manganese (Mn) (P6/mmm) by PBEsol+SOC => density of states within about 0.4 eV of the Fermi energy 1.169 states/eV per atom
Au12Zn3Cu (Im-3m) by PET-OMat-S (machine-learned potential) => heat of formation -0.12 eV atom⁻¹